orthorhombic W2Ba4Na2O11 [No. 38] was studied in r2SCAN shifted to the HSE06 gap, where its direct-transition absorption onset at α = 1 × 10⁴ cm⁻¹ equals 4.99 eV, its computed absorption onset energy minus bandgap equals 0.14 eV, its direct-transition absorption onset at α = 10 × 10⁴ cm⁻¹ equals 5.22 eV, its 589 nm absorption coefficient due to k-conserving transitions equals 0.00 per μm and its ideal solar cell efficiency for a 0.5 μm thick absorber with direct absorption only equals 0.0 %.